Simulation summary

formula, space group, functional, remark, result
HfPbGeSiO₈, "P1̄, #2", DFT (PBE), doubtful: it includes the strain energy of another functional's geometry, formation energy -1.93 eV atom⁻¹
TiMo₃Co₈, "P4̄m2, #115", MACE-MPA-0 (machine-learned potential), -, polycrystalline shear modulus in the Voigt-Reuss-Hill approximation 76.47 GPa; VRH-averaged elastic modulus E 201.1 GPa; single-crystal elastic constant C11 291.6 GPa; single-crystal elastic constant C12 116.1 GPa; single-crystal elastic constant C13 133.8 GPa; single-crystal elastic constant C33 276.3 GPa